First-principles data

DFT-r2SCAN gives Mo-doped Zn2SnO4 (P4122), 12.5% Mo_Zn, 3.1×10²¹ cm⁻³ (ordered neutral dopants, site CN = 6 (O neighbors), undoped-host lattice (r2SCAN), w/o SOC) (remark: the same calculation in HSE06 missed its lab check) an absorption-edge blueshift of the pristine host in the rigid-band approximation (RBA) at equivalent electron doping of 1.912 eV, a m*e,opt of the undoped host in the RBA at matched carrier density of 0.591 m_e and an unscreened intraband plasma energy ħω_p of the dopant-free host with the Fermi level rigidly shifted to the same electron density of 2.68 eV.